Formula  Symmetry  System  Theory  Result  experiment
SnTe5  P2/m  -  optB86b-vdW, with faces that a learned potential relaxed and DFT didn't  energy of formation of a 5 nm nanocrystal based on surface slabs optimised with an ML potential instead of DFT 0.024 eV atom⁻¹  -
MnP-type chromium phosphide  Pnma  non-spin-polarized  DFT (r2SCAN)  ρ_calc 5.76 g cm⁻³; atomization energy per atom 3.87 eV atom⁻¹; Fermi-level density of states 0.652 per eV per atom  CrP (MnP type, Pnma): density = 5.46 g/cm³ (powder, direct density measurement)